{"formula": "elemental silicon (Si)", "case": "Se-Se pair (SeSi–SeSi), charge +1, spin 1/2, about D3d symmetry, nucleus: Si with 4 Si at 2.35 to 2.36 Å, 3.86 Å from the atom with the most spin, mean of 6 alike", "xc": "HSE06", "remark": "probably depends on the cell's size; sensitive to the k-mesh; the isotropic part lacks core polarization", "²⁹Si A-tensor principal component of least magnitude [MHz]": -13.9, "intermediate-magnitude principal value of the ²⁹Si hyperfine tensor [MHz]": -14.0, "largest-magnitude principal component of A(²⁹Si) [MHz]": -15.3}